Relaxed structures from a DFT study of an O vacancy near the interface of ZrO2/SiO2 on Si(001)

They can include metastable forms and reference structures, such as a clean host or a free molecule. Learned potentials proposed many of the starting structures, and made any amorphous part.

A periodic cell (H4O129Si122Zr33, charge +1, net moment 1 μB), relaxed in r2SCAN:
288
Lattice="10.8885 0 0 0 10.8885 0 1.0815 -0.3679 38.1182" pbc="T T T"
O 2.865 2.777 0.137
O 8.273 8.346 0.214
Si 4.048 3.899 0.275
Si 9.527 9.393 0.319
Si 2.049 7.098 0.362
Si 4.114 9.463 0.423
Si 1.614 1.777 0.456
Si 7.244 7.099 0.532
Si 7.524 1.859 0.612
Si 9.202 3.632 0.629
Si 0.271 8.18 1.548
Si 2.85 0.108 1.648
Si 5.69 2.848 1.673
Si 3.061 5.516 1.722
Si 8.524 0.107 1.769
Si 8.355 5.479 1.805
Si 5.631 8.265 1.755
Si 0.126 2.827 1.881
Si 4.301 1.435 3.002
Si 9.831 6.847 3.031
Si 1.555 9.572 3.015
Si 1.596 4.215 3.088
Si 4.367 6.854 3.144
Si 7.064 9.627 3.062
Si 9.818 1.371 3.243
Si 6.962 4.179 3.163
Si 5.66 0.078 4.406
Si 2.956 2.791 4.4
Si 2.939 8.238 4.408
Si 8.432 8.218 4.389
Si 0.286 -0.006 4.516
Si 8.372 2.778 4.467
Si 0.254 5.539 4.471
Si 5.676 5.522 4.552
Si 1.636 1.418 5.812
Si 7.01 1.418 5.803
Si 4.282 4.132 5.823
Si 9.762 4.147 5.805
Si 1.602 6.896 5.813
Si 7.087 6.888 5.828
Si 9.761 9.548 5.82
Si 4.314 9.592 5.785
Si 8.388 0.047 7.138
Si 2.979 0.063 7.186
Si 0.239 2.772 7.157
Si 5.662 2.776 7.164
Si 2.941 5.517 7.162
Si 8.419 5.501 7.192
Si 0.231 8.206 7.19
Si 5.688 8.238 7.163
Si 9.744 1.404 8.505
Si 7.026 4.127 8.526
Si 1.589 4.157 8.517
Si 4.323 6.853 8.522
Si 1.596 9.572 8.528
Si 7.054 9.593 8.53
Si 4.342 1.422 8.552
Si 9.771 6.854 8.568
Si 11.08 0.02 9.861
Si 5.718 0.063 9.899
Si 8.372 2.747 9.882
Si 2.979 2.824 9.865
Si 5.674 5.486 9.893
Si 11.123 5.482 9.913
Si 2.974 8.218 9.887
Si 8.391 8.221 9.907
Si 1.587 1.419 11.106
Si 9.711 4.122 11.227
Si 4.379 9.57 11.231
Si 7.051 1.395 11.319
Si 4.341 4.141 11.304
Si 1.609 6.856 11.252
Si 7.015 6.856 11.254
Si 9.729 9.576 11.301
Si 2.99 0.12 12.434
Si 11.084 2.691 12.469
Si 2.985 5.543 12.641
Si 8.365 5.499 12.607
Si 11.129 8.207 12.613
Si 8.35 -0.004 12.734
Si 5.698 2.76 12.691
Si 5.702 8.212 12.669
Si 1.551 4.07 13.755
Si 1.692 9.638 13.777
Si 4.302 1.339 13.969
Si 9.809 1.358 13.965
Si 9.756 6.847 13.973
Si 7.039 4.153 14.057
Si 4.277 6.938 14.086
Si 7.021 9.514 14.196
Si 2.643 2.536 15.104
Si 10.959 5.213 15.117
Si 0.579 0.209 15.199
Si 8.751 3.006 15.221
Si 3.296 8.79 15.25
Si 5.108 10.425 15.283
Si 5.874 5.783 15.354
Si 8.254 7.873 15.497
O 1.589 1.411 15.664
O 9.866 4.115 15.735
O 7.073 6.792 15.816
H 0.858 5.84 16.203
O 8.178 2.233 16.548
O 3.082 3.343 16.451
O 11.21 10.259 16.597
H 5.377 -0.031 16.686
O 2.492 8.64 16.712
O 5.156 5.401 16.773
O 8.918 8.119 16.996
Si 1.292 9.359 17.553
Si 2.604 3.393 17.991
O 6.481 3.538 18.014
O 10.04 5.928 18.036
Si 7.88 2.724 18.053
O 1.079 3.985 18.114
Si 5.321 4.65 18.179
Si 9.793 7.52 18.227
O 11.229 8.262 18.274
O 2.685 1.911 18.617
O 9.237 3.484 18.561
O 3.83 4.222 18.689
Si 10.515 4.507 18.669
O 1.991 10.254 18.712
O 7.524 1.476 18.996
O 5.928 5.582 19.37
Si 2.079 0.75 19.537
O 9.005 7.74 19.668
O 0.578 1.248 19.936
O 6.674 10.071 20.015
Si 7.564 0.532 20.284
O 10.749 4.751 20.253
O 9.145 0.208 20.526
O 2.949 0.553 20.891
Si 6.379 5.17 20.867
Si 10.417 0.994 21.109
O 7.835 4.539 21.146
Si 9.195 7.979 21.26
Zr 5.978 8.78 21.317
O 5.32 4.106 21.526
O 6.344 6.625 21.61
O 10.383 8.926 21.631
O 7.084 1.204 21.671
O 3.29 5.699 21.8
O 10.048 2.376 21.948
Zr 9.743 4.446 21.853
O 9.328 6.581 22.132
O 4.151 8.182 22.065
O 7.843 8.566 22.073
O 2.859 3.112 22.241
Si 3.936 4.302 22.299
O 1.552 7.605 22.279
O 11.095 0.251 22.393
Si 3.022 7.11 22.517
O 5.358 10.264 22.603
Zr 3.147 0.976 22.808
O 11.321 4.808 23.212
Zr 0.679 9.172 23.201
Zr 7.588 6.591 23.4
O 2.569 9.912 23.373
Zr 6.591 0.828 23.557
O 4.905 1.932 23.622
O 1.61 1.771 23.846
Zr 10.432 1.486 24.021
O 3.903 4.501 23.97
O 8.876 4.83 24.009
O 6.486 4.978 24.002
O 8.417 1.964 24.069
Zr 1.857 3.792 24.218
O 3.345 7.108 24.188
O 5.895 7.554 24.205
Zr 4.449 9.148 24.195
Zr 10.448 5.968 24.837
O 11.462 7.781 24.794
O 10.572 10.541 24.815
O 8.727 7.395 24.886
O 6.245 10.111 24.925
O 3.733 0.314 25.136
Zr 7.554 3.57 25.142
Zr 5.034 5.896 25.15
O 10.956 3.087 25.313
O 6.582 1.645 25.612
O 1.423 5.431 25.593
Zr 4.53 2.201 25.754
O 2.698 2.991 25.997
O 5.619 3.978 26.121
O 3.676 8.762 26.102
Zr 2.137 7.296 26.165
O 6.67 6.28 26.568
O 9.772 5.942 26.722
O 8.522 9.685 26.675
Zr 6.745 -0.236 26.824
O 3.881 6.096 26.812
O 1.395 0.761 26.929
Zr 8.327 7.521 26.895
Zr 10.46 10.358 26.895
O 1.256 9.1 26.983
Zr 2.995 10.477 26.969
O 9.86 1.421 27.093
O 8.006 3.716 27.073
Zr 0.885 2.706 27.193
O 4.682 0.911 27.45
O 6.233 8.898 27.746
Zr 6.565 4.843 28.051
O 9.998 7.922 28.111
O 1.834 6.805 28.197
O 7.226 1.088 28.312
O 10.376 3.876 28.338
O 2.207 3.707 28.429
Zr 8.895 2.408 28.565
O 4.868 3.787 28.673
Zr 3.306 5.343 28.669
O 8.056 6.17 28.733
Zr 9.995 5.839 28.919
O 2.702 9.789 28.946
O 10.558 10.314 29.01
Zr 0.827 8.505 29.121
Zr 5.556 1.868 29.359
O 11.641 1.834 29.537
O 7.272 3.365 29.535
Zr 5.9 8.646 29.682
O 5.477 6.256 29.781
O 5.38 -0.259 29.968
O 3.617 1.551 29.969
O 11.024 6.98 30.295
O 7.741 8.831 30.325
Zr 2.188 2.93 30.393
O 9.152 1.808 30.495
O 2.612 5.095 30.483
Zr 3.422 10.431 30.649
Zr 10.787 0.413 30.774
O 4.202 8.541 30.844
O 9.495 4.623 30.906
O 0.943 9.39 31.039
O 5.775 2.455 31.402
Si 5.803 6.013 31.415
Zr 7.875 3.144 31.593
O 1.866 0.893 31.817
O 6.846 4.898 31.804
O 0.952 3.654 31.919
Si 7.759 8.459 31.911
O 6.356 7.516 31.979
O 3.445 3.406 32.183
Si 10.482 4.506 32.167
O 4.444 5.997 32.307
O 9.682 -0.111 32.393
O 9.089 7.747 32.359
Zr 11.099 7.946 32.377
Zr 2.399 5.216 32.609
O 2.257 7.304 32.56
Si 4.759 2.623 32.678
O 7.295 9.764 32.749
O 7.699 1.586 32.82
O 11.138 5.835 32.802
O 3.173 9.852 32.816
Zr 4.054 7.984 32.959
O 4.192 1.144 33.056
Si 8.276 0.127 33.179
Si 2.708 0.473 33.185
O 9.652 3.56 33.242
O 5.395 3.34 33.991
O 11.205 8.99 34.072
O 1.955 0.669 34.559
O 2.581 5.279 34.564
O 8.266 0.059 34.805
Si 10.019 3.356 34.89
O 3.959 7.464 34.859
O 11.533 2.771 35.174
O 9.881 4.856 35.403
O 3.483 2.522 35.491
O 8.786 2.516 35.453
Si 5.107 2.823 35.535
O 9.785 7.429 35.543
Si 1.98 1.893 35.643
Si 2.804 6.532 35.572
Si 11.097 8.397 35.567
O 6.199 1.6 35.68
Si 7.801 1.26 35.788
O 1.508 7.467 35.77
Si 9.621 6.076 36.428
O 5.433 3.833 36.773
O 10.998 9.391 36.864
O 1.88 1.267 37.124
O 3.02 5.915 37.055
O 8.128 6.063 37.131
O 8.139 0.831 37.291
H 5.853 9.674 37.339
H 10.79 3.597 37.397
O 4.11 7.967 38.039

A periodic cell (H4O129Si122Zr33, charge +2), relaxed in HSE06:
288
Lattice="10.8885 0 0 0 10.8885 0 1.0815 -0.3679 38.1182" pbc="T T T"
O 2.97 2.631 0.228
Si 4.127 3.772 0.338
Si 2.122 6.967 0.344
Si 9.606 9.106 0.286
Si 1.74 1.604 0.518
Si 4.217 9.324 0.476
Si 7.564 1.655 0.704
Si 7.195 6.797 0.675
Si 9.255 3.381 0.815
Si 0.36 8.014 1.585
Si 5.74 2.68 1.745
Si 3.091 5.367 1.733
Si 2.941 10.831 1.715
Si 5.72 8.154 1.848
Si 8.524 10.695 1.758
Si 8.379 5.234 1.926
Si 0.222 2.595 1.97
Si 4.351 1.285 3.069
Si 1.648 4.058 3.128
Si 9.861 6.698 3.056
Si 1.618 9.414 3.059
Si 9.866 1.1 3.237
Si 4.418 6.68 3.163
Si 7.121 9.462 3.183
Si 6.981 3.967 3.269
Si 3.001 2.645 4.447
Si 2.997 8.071 4.433
Si 8.434 2.551 4.481
Si 0.289 5.377 4.49
Si 8.491 8.044 4.461
Si 5.698 10.824 4.472
Si 5.704 5.359 4.604
Si 0.335 10.691 4.567
Si 1.67 1.267 5.837
Si 9.802 3.968 5.809
Si 1.64 6.737 5.83
Si 4.35 9.433 5.821
Si 7.061 1.256 5.855
Si 4.314 3.978 5.873
Si 7.12 6.722 5.87
Si 9.813 9.379 5.878
Si 0.279 2.621 7.178
Si 5.707 2.629 7.193
Si 8.459 5.327 7.204
Si 2.97 5.369 7.191
Si 0.283 8.041 7.224
Si 5.727 8.088 7.192
Si 3.014 10.803 7.206
Si 8.434 10.777 7.177
Si 9.78 1.264 8.526
Si 1.618 4.013 8.537
Si 7.061 3.981 8.547
Si 4.352 6.712 8.54
Si 1.633 9.43 8.546
Si 4.375 1.279 8.566
Si 9.805 6.694 8.578
Si 7.088 9.447 8.554
Si 5.752 -0.07 9.908
Si 8.405 2.608 9.895
Si 3.014 2.686 9.874
Si 5.707 5.349 9.899
Si 11.156 5.339 9.927
Si 3.01 8.087 9.9
Si 8.43 8.075 9.912
Si 11.117 10.769 9.87
Si 1.618 1.286 11.108
Si 9.734 3.992 11.231
Si 4.406 9.449 11.233
Si 7.079 1.266 11.324
Si 4.37 4.012 11.305
Si 1.637 6.729 11.25
Si 7.04 6.729 11.251
Si 9.76 9.442 11.3
Si 3.023 0 12.437
Si 11.107 2.561 12.456
Si 3.019 5.428 12.63
Si 8.391 5.381 12.597
Si 11.162 8.082 12.609
Si 5.727 2.64 12.687
Si 5.73 8.096 12.654
Si 8.38 10.756 12.723
Si 1.571 3.958 13.719
Si 1.715 9.523 13.772
Si 4.329 1.231 13.966
Si 9.825 1.242 13.952
Si 7.055 4.053 14.038
Si 9.773 6.736 13.959
Si 4.296 6.846 14.067
Si 7.041 9.396 14.172
Si 2.658 2.438 15.076
Si 10.982 5.099 15.081
Si 0.6 0.107 15.177
Si 8.766 2.905 15.188
Si 3.325 8.699 15.247
Si 5.892 5.698 15.323
Si 5.142 10.316 15.263
Si 8.27 7.773 15.476
O 1.61 1.31 15.62
O 9.891 4.001 15.691
O 7.102 6.684 15.799
H 0.887 5.716 16.165
O 3.053 3.273 16.416
O 8.175 2.159 16.518
O 11.241 10.176 16.58
H 5.428 -0.154 16.666
O 5.123 5.344 16.72
O 2.543 8.592 16.722
O 8.933 8.066 16.962
Si 1.322 9.294 17.547
O 6.474 3.52 17.943
Si 7.858 2.69 18.001
Si 2.576 3.334 17.952
O 10.038 5.876 17.965
O 1.06 3.938 18.097
Si 5.29 4.599 18.125
Si 9.814 7.464 18.187
O 11.26 8.182 18.238
O 9.207 3.451 18.521
O 2.637 1.854 18.573
O 3.811 4.153 18.641
Si 10.492 4.465 18.622
O 1.972 10.2 18.727
O 7.472 1.469 18.958
O 5.873 5.543 19.315
Si 2.026 0.719 19.515
O 9.051 7.685 19.636
O 11.403 1.21 19.887
O 6.609 10.086 19.977
Si 7.502 0.537 20.249
O 10.677 4.733 20.205
O 9.078 0.204 20.496
Si 6.264 5.199 20.834
O 2.876 0.595 20.886
Si 10.347 1.001 21.059
O 7.731 4.638 21.19
Si 9.194 7.97 21.221
Zr 5.916 8.812 21.277
O 5.227 4.137 21.515
O 7.028 1.235 21.623
O 6.192 6.658 21.553
O 10.329 8.964 21.624
Zr 9.656 4.438 21.783
O 3.231 5.758 21.81
O 9.956 2.387 21.878
O 4.079 8.258 22.015
O 7.794 8.502 21.964
O 9.353 6.593 22.136
O 2.767 3.192 22.248
Si 3.863 4.359 22.313
O 1.491 7.66 22.285
O 11.027 0.303 22.364
Si 2.971 7.183 22.492
O 5.372 10.278 22.567
Zr 3.051 1.06 22.784
O 11.208 4.775 23.124
Zr 11.537 9.275 23.152
Zr 7.498 6.596 23.278
O 2.544 9.991 23.343
Zr 6.507 0.914 23.5
O 4.811 1.977 23.544
O 1.517 1.83 23.804
O 8.788 4.881 23.944
Zr 10.349 1.552 23.976
O 8.339 2.031 24.04
O 3.837 4.546 23.984
O 6.396 5.052 24.009
O 5.838 7.61 24.139
Zr 4.414 9.214 24.148
Zr 1.765 3.849 24.192
O 3.304 7.189 24.154
Zr 10.405 6.111 24.565
O 8.637 7.454 24.724
O 11.374 7.943 24.738
O 10.493 10.633 24.797
O 6.154 10.233 24.89
O 3.66 0.444 25.138
Zr 7.477 3.657 25.106
Zr 4.968 5.999 25.148
O 10.89 3.094 25.295
O 1.337 5.567 25.375
O 6.468 1.787 25.532
Zr 4.435 2.337 25.69
O 2.586 3.093 25.969
O 3.577 8.86 26.012
Zr 2.031 7.403 26.075
O 5.542 4.121 26.151
O 9.813 6.084 26.49
O 6.554 6.503 26.592
O 8.384 9.75 26.634
Zr 8.346 7.582 26.719
Zr 6.668 -0.072 26.767
O 3.724 6.231 26.761
O 1.334 0.795 26.933
Zr 10.373 10.362 26.853
Zr 2.984 10.57 26.94
O 7.94 3.878 27.008
O 1.264 9.202 26.963
O 9.78 1.449 27.12
Zr 0.794 2.697 27.162
O 4.56 1.167 27.422
O 10.017 8.152 27.846
O 5.866 9.298 27.751
Zr 6.559 5.046 28.048
O 1.516 6.752 28.039
O 7.093 1.274 28.243
O 10.312 3.992 28.3
O 2.118 3.697 28.392
Zr 8.782 2.533 28.487
Zr 3.129 5.326 28.517
O 8.224 6.267 28.534
Zr 10.197 6.027 28.567
O 4.812 4.111 28.721
O 2.712 9.863 28.935
O 10.525 10.395 28.955
Zr 11.699 8.681 29.057
Zr 5.448 2.016 29.337
O 7.194 3.535 29.476
O 11.559 1.969 29.551
Zr 5.814 8.879 29.665
O 3.511 1.741 29.945
O 5.714 6.646 29.854
O 5.277 0.007 30.001
O 10.904 7.178 30.161
O 9.022 1.862 30.36
Zr 2.076 3.065 30.441
O 2.473 5.211 30.372
O 7.598 9.082 30.403
Zr 3.338 -0.263 30.644
Zr 10.699 0.549 30.691
O 4.226 8.797 30.917
O 0.927 9.55 30.967
O 5.734 2.535 31.4
O 9.411 4.498 31.403
Zr 7.78 3.311 31.496
Si 5.859 6.294 31.475
O 1.793 1.068 31.791
O 6.763 5.055 31.82
Si 7.701 8.733 31.991
O 3.489 3.64 32.098
O 0.984 3.792 32.072
O 4.416 6.255 32.235
O 6.365 7.737 32.225
O 9.071 8.02 32.321
Zr 11.057 8.075 32.257
O 9.754 0.107 32.385
Si 10.526 4.584 32.528
Zr 2.425 5.427 32.504
O 2.243 7.499 32.459
Si 4.724 2.791 32.664
O 11.179 6.046 32.761
O 3.086 10.048 32.819
O 7.364 10.071 32.842
O 7.873 1.9 32.873
O 4.083 1.347 33.045
Zr 3.988 8.193 32.973
Si 8.398 0.412 33.207
Si 2.613 0.668 33.174
O 10.011 3.946 33.907
O 5.371 3.434 34.017
O 11.177 9.016 34.039
O 1.867 0.889 34.548
O 2.591 5.355 34.461
O 8.555 0.379 34.818
O 3.78 7.63 34.866
Si 10.285 3.632 35.47
Si 2.715 6.567 35.518
O 9.588 7.508 35.46
Si 11.007 8.374 35.479
O 3.636 2.454 35.618
Si 5.22 2.87 35.559
O 6.418 1.761 35.657
O 11.766 2.966 35.665
O 1.299 7.321 35.749
Si 2.118 1.908 35.798
Si 8.009 1.457 35.886
O 8.992 2.76 35.894
O 10.221 5.075 36.243
Si 9.37 6.387 36.565
O 5.492 3.813 36.868
O 10.929 9.261 36.865
O 2.999 5.933 36.986
O 2.07 1.058 37.173
O 7.926 6.009 37.204
O 8.185 0.781 37.332
H 5.965 9.533 37.399
H 10.897 3.355 37.63
O 9.707 7.279 38.057
O 4.228 7.819 38.113

A periodic cell (H4O129Si122Zr33, charge +1, net moment 1 μB), relaxed in HSE06:
288
Lattice="10.8885 0 0 0 10.8885 0 1.0815 -0.3679 38.1182" pbc="T T T"
O 2.907 2.736 0.17
O 8.402 8.173 0.222
Si 4.075 3.87 0.302
Si 9.556 9.315 0.327
Si 2.071 7.073 0.365
Si 4.16 9.416 0.448
Si 1.657 1.736 0.478
Si 7.285 7.028 0.516
Si 7.55 1.824 0.635
Si 9.235 3.58 0.675
Si 0.315 8.155 1.575
Si 2.889 0.065 1.664
Si 5.715 2.813 1.695
Si 3.075 5.482 1.727
Si 8.537 0.043 1.76
Si 8.366 5.417 1.821
Si 5.691 8.217 1.762
Si 0.161 2.772 1.907
Si 4.325 1.4 3.018
Si 9.845 6.811 3.028
Si 1.59 9.54 3.037
Si 1.617 4.181 3.1
Si 4.397 6.817 3.141
Si 7.087 9.589 3.079
Si 9.836 1.309 3.241
Si 6.978 4.138 3.185
Si 5.682 0.043 4.415
Si 2.977 2.757 4.409
Si 2.972 8.198 4.413
Si 8.457 8.18 4.396
Si 8.396 2.729 4.465
Si 0.266 5.504 4.471
Si 0.307 10.841 4.528
Si 5.69 5.486 4.562
Si 1.654 1.384 5.816
Si 7.032 1.38 5.809
Si 4.301 4.096 5.832
Si 9.781 4.106 5.803
Si 1.621 6.859 5.81
Si 7.106 6.851 5.831
Si 9.782 9.507 5.828
Si 4.337 9.555 5.791
Si 8.408 0.009 7.139
Si 2.997 0.027 7.185
Si 0.257 2.736 7.157
Si 5.682 2.739 7.166
Si 2.956 5.482 7.162
Si 8.437 5.46 7.189
Si 0.253 8.166 7.191
Si 5.709 8.202 7.164
Si 9.76 1.37 8.503
Si 1.605 4.122 8.515
Si 7.043 4.091 8.523
Si 4.339 6.819 8.518
Si 1.615 9.537 8.525
Si 7.072 9.558 8.528
Si 4.358 1.387 8.55
Si 9.789 6.815 8.563
Si 5.734 0.028 9.894
Si 11.097 -0.016 9.853
Si 8.387 2.712 9.877
Si 2.994 2.789 9.859
Si 11.14 5.446 9.908
Si 5.688 5.451 9.884
Si 2.992 8.185 9.883
Si 8.409 8.185 9.899
Si 1.601 1.384 11.096
Si 9.725 4.088 11.219
Si 1.624 6.823 11.242
Si 7.027 6.823 11.241
Si 4.394 9.537 11.225
Si 7.065 1.361 11.312
Si 4.354 4.109 11.295
Si 9.745 9.541 11.291
Si 3.004 0.088 12.423
Si 11.095 2.655 12.456
Si 3.001 5.514 12.63
Si 8.377 5.468 12.59
Si 11.143 8.172 12.601
Si 8.364 -0.04 12.72
Si 5.71 2.729 12.677
Si 5.717 8.177 12.658
Si 1.562 4.04 13.734
Si 1.705 9.604 13.763
Si 4.313 1.311 13.954
Si 9.817 1.323 13.951
Si 7.049 4.126 14.036
Si 9.763 6.816 13.958
Si 4.292 6.911 14.077
Si 7.035 9.477 14.178
Si 2.65 2.507 15.085
Si 10.962 5.176 15.09
Si 0.592 0.177 15.177
Si 8.753 2.973 15.2
Si 3.314 8.768 15.234
Si 5.89 5.755 15.341
Si 5.126 10.394 15.255
Si 8.265 7.842 15.488
O 1.597 1.382 15.629
O 9.869 4.08 15.703
O 7.085 6.764 15.802
H 0.852 5.795 16.186
O 3.064 3.312 16.441
O 8.172 2.212 16.531
O 11.233 10.24 16.582
H 5.399 -0.069 16.659
O 2.523 8.641 16.705
O 5.178 5.362 16.759
O 8.929 8.091 16.987
Si 1.313 9.346 17.54
Si 7.878 2.697 18.036
Si 2.591 3.373 17.978
O 6.472 3.495 18.015
O 10.054 5.915 18.037
O 1.075 3.976 18.117
Si 5.32 4.614 18.166
Si 9.813 7.506 18.218
O 11.25 8.243 18.248
O 9.226 3.475 18.534
O 2.654 1.898 18.616
O 3.826 4.194 18.665
Si 10.507 4.488 18.663
O 1.99 10.24 18.715
O 7.544 1.451 18.989
O 5.918 5.54 19.365
Si 2.059 0.737 19.538
O 9.048 7.733 19.669
O 11.44 1.211 19.94
O 6.656 10.062 20.021
Si 7.549 0.519 20.285
O 10.709 4.709 20.252
O 9.123 0.182 20.55
O 2.923 0.572 20.898
Si 6.345 5.158 20.871
Si 10.396 0.973 21.117
O 7.797 4.536 21.18
Si 9.202 7.954 21.265
Zr 5.972 8.776 21.322
O 5.286 4.109 21.546
O 6.308 6.616 21.602
O 7.061 1.201 21.664
O 10.365 8.905 21.69
Zr 9.708 4.418 21.846
O 3.274 5.714 21.822
O 10.022 2.355 21.95
O 9.325 6.55 22.131
O 4.151 8.197 22.066
O 7.832 8.517 22.051
O 2.83 3.137 22.274
Si 3.912 4.319 22.329
O 1.558 7.633 22.298
O 11.074 0.245 22.407
Si 3.024 7.132 22.528
O 5.386 10.244 22.609
Zr 3.109 0.996 22.806
O 11.277 4.763 23.2
Zr 0.688 9.194 23.212
Zr 7.561 6.574 23.373
O 2.583 9.938 23.377
Zr 6.558 0.847 23.545
O 4.86 1.915 23.606
O 1.579 1.774 23.835
Zr 10.407 1.491 24.021
O 3.884 4.514 23.996
O 8.848 4.821 24
O 6.465 4.999 24.036
O 8.391 1.962 24.081
Zr 1.833 3.789 24.228
O 3.351 7.129 24.19
O 5.889 7.558 24.204
Zr 4.451 9.164 24.2
Zr 10.449 5.985 24.75
O 8.72 7.364 24.844
O 11.438 7.816 24.786
O 10.542 10.563 24.836
O 6.233 10.147 24.921
Zr 7.521 3.578 25.142
O 3.731 0.335 25.18
Zr 5.019 5.924 25.171
O 10.946 3.051 25.324
O 1.408 5.463 25.51
O 6.532 1.688 25.587
Zr 4.494 2.225 25.753
O 2.656 3.004 25.996
O 5.595 4.022 26.147
O 3.607 8.784 26.065
Zr 2.099 7.317 26.153
O 6.626 6.375 26.626
O 9.833 5.954 26.659
O 8.473 9.635 26.733
Zr 6.738 -0.194 26.811
O 3.828 6.14 26.8
Zr 8.404 7.457 26.85
Zr 10.437 10.345 26.906
O 1.384 0.739 26.95
O 1.25 9.114 27.007
Zr 3.007 10.485 26.995
O 9.837 1.4 27.13
O 7.976 3.757 27.054
Zr 0.851 2.661 27.199
O 4.62 1.035 27.467
O 5.915 9.164 27.762
Zr 6.563 4.896 28.063
O 10.024 7.922 28.081
O 1.734 6.767 28.153
O 7.169 1.143 28.295
O 10.355 3.873 28.33
O 2.16 3.679 28.421
Zr 8.842 2.438 28.546
Zr 3.223 5.301 28.6
O 4.854 3.918 28.714
O 8.147 6.14 28.669
Zr 10.077 5.86 28.866
O 2.722 9.797 28.971
O 10.547 10.306 28.998
Zr 0.829 8.534 29.12
Zr 5.516 1.902 29.373
O 7.242 3.409 29.524
O 11.637 1.846 29.552
Zr 5.803 8.729 29.671
O 5.592 6.445 29.848
O 5.332 -0.143 30.037
O 3.582 1.622 29.977
O 11.02 7.012 30.276
O 7.623 8.855 30.329
O 9.12 1.833 30.443
Zr 2.152 2.966 30.419
O 2.599 5.112 30.438
Zr 10.761 0.446 30.746
Zr 3.391 10.512 30.678
O 4.206 8.649 30.915
O 9.486 4.609 30.989
O 0.918 9.436 31.024
O 5.767 2.504 31.409
Si 5.831 6.136 31.476
Zr 7.853 3.229 31.556
O 1.84 0.95 31.813
O 6.828 4.963 31.821
O 0.959 3.722 31.945
Si 7.718 8.553 31.928
O 3.448 3.479 32.164
Si 10.485 4.548 32.244
O 6.356 7.594 32.157
O 4.431 6.092 32.31
O 9.084 7.867 32.306
O 9.726 -0.005 32.403
Zr 11.084 7.991 32.359
O 2.244 7.358 32.502
Zr 2.407 5.288 32.571
Si 4.744 2.682 32.678
O 7.33 9.9 32.731
O 7.763 1.711 32.814
O 11.14 5.909 32.799
O 3.125 9.923 32.837
O 4.152 1.209 33.044
Zr 3.996 8.053 33
Si 8.319 0.245 33.173
Si 2.669 0.547 33.194
O 9.72 3.68 33.4
O 5.373 3.373 34.006
O 11.171 8.915 34.101
O 2.575 5.281 34.518
O 1.908 0.766 34.555
O 8.323 0.174 34.793
O 3.742 7.558 34.884
Si 10.064 3.477 35.036
O 11.566 2.863 35.309
O 3.506 2.53 35.533
O 9.518 7.532 35.532
O 8.816 2.616 35.552
Si 5.121 2.847 35.551
Si 2.666 6.513 35.568
Si 10.949 8.302 35.578
O 6.239 1.651 35.676
Si 1.994 1.934 35.695
O 9.945 4.956 35.66
Si 8.774 6.113 35.725
Si 7.843 1.336 35.81
O 1.243 7.231 35.781
O 5.445 3.835 36.806
O 10.975 9.311 36.864
O 2.986 5.934 37.044
O 1.925 1.24 37.146
O 7.978 6.059 37.147
O 8.153 0.846 37.3
H 5.888 9.633 37.361
H 10.819 3.589 37.46
O 4.154 7.926 38.068
